DFT results

rev-vdW-DF2 predicts that BH₃ adsorbed on the Ru(101̄5) surface precovered with 11.8 × 10^14 B atoms/cm² (slab cell with a surface area of 1.35 nm²) has a minimum bond length from adsorbed-species boron to surface ruthenium of 2.24 Å, a minimum bond length from adsorbed-species hydrogen to surface ruthenium of 1.73 Å and a longest intra-adsorbate B-H bond length of 1.39 Å.